{"compound": "monoclinic SbP2O7", "space_group": "P21/c", "method": "DFT (r2SCAN)", "EFG V_zz (Sb) [×10²¹ V/m²]": 3.44, "EFG asymmetry (Sb)": 0.40, "abs(C_Q) for Sb [MHz]": 45.1, "position of the highest-frequency peak in the antimony NQR spectrum [MHz]": 13.1}
{"compound": "trigonal CuAsTeO6", "space_group": "P-31c", "method": "r2SCAN+U", "EFG V_zz (Cu) [×10²¹ V/m²]": -1.85, "EFG asymmetry (Cu)": 0.00, "abs(C_Q) for Cu [MHz]": 9.85, "position of the highest-frequency peak in the copper NQR spectrum [MHz]": 4.92, "EFG V_zz (As) [×10²¹ V/m²]": 2.12, "EFG asymmetry (As)": 0.00}
{"compound": "hexagonal Zr2Fe3Ru", "space_group": "P63/mmc", "method": "DFT (r2SCAN)", "EFG V_zz (Ru) [×10²¹ V/m²]": -5.71, "EFG asymmetry (Ru)": 0.00, "abs(C_Q) for Ru [MHz]": 63.5, "position of the highest-frequency peak in the ruthenium NQR spectrum [MHz]": 19.1}
{"compound": "triclinic C5H14AsF3O2P2", "space_group": "P-1", "method": "r2SCAN+rVV10", "EFG V_zz (As) [×10²¹ V/m²]": -25.2, "EFG asymmetry (As)": 0.03, "abs(C_Q) for As [MHz]": 189, "position of the highest-frequency peak in the arsenic NQR spectrum [MHz]": 94.7}
{"compound": "orthorhombic Ca2Zn5In", "space_group": "Cmcm", "method": "DFT (r2SCAN)", "EFG V_zz (In) [×10²¹ V/m²]": 8.26, "EFG asymmetry (In)": 0.18, "abs(C_Q) for In [MHz]": 154, "position of the highest-frequency peak in the indium NQR spectrum [MHz]": 25.6}
{"compound": "orthorhombic CsCe2S4", "space_group": "Pnma", "method": "r2SCAN+rVV10", "EFG V_zz (Cs) [×10²¹ V/m²]": -6.09, "EFG asymmetry (Cs)": 0.91, "abs(C_Q) for Cs [MHz]": 0.505, "position of the highest-frequency peak in the cesium NQR spectrum [MHz]": 0.099}
{"compound": "monoclinic BaWF5", "space_group": "C2/c", "method": "r2SCAN+U", "EFG V_zz (Ba) [×10²¹ V/m²]": -5.67, "EFG asymmetry (Ba)": 0.60, "abs(C_Q) for Ba [MHz]": 32.3, "position of the highest-frequency peak in the barium NQR spectrum [MHz]": 17.1, "EFG V_zz (W) [×10²¹ V/m²]": 24.3, "EFG asymmetry (W)": 0.89}
{"compound": "trigonal ordered Ba0.5Sr0.5PtAs", "space_group": "P-3m1", "method": "r2SCAN+rVV10", "EFG V_zz (Ba) [×10²¹ V/m²]": -8.91, "EFG asymmetry (Ba)": 0.00, "abs(C_Q) for Ba [MHz]": 50.9, "position of the highest-frequency peak in the barium NQR spectrum [MHz]": 25.4, "EFG V_zz (Sr) [×10²¹ V/m²]": -2.53, "EFG asymmetry (Sr)": 0.00}